DFT results

crystal; symmetry; functional; remark; alloy formation enthalpy from the P-62m parent compounds ZrTiSn and HfTiSn [meV per atom]
Hf2Sn3Ti3Zr; Amm2; BLYP; doubtful: it includes the strain energy of another functional's geometry; 0.126